DFT results

Calculations on Ni1 Rh2 Y2 [Immm] with r2SCAN yield an interband ε2 (3 eV) of 14 and an interband ε2 (5 eV) of 6.9.
Calculations on Sr2NiRh3As4 [P-4m2] with r2SCAN yield an interband ε2 (3 eV) of 6.5 and an interband ε2 (5 eV) of 7.0.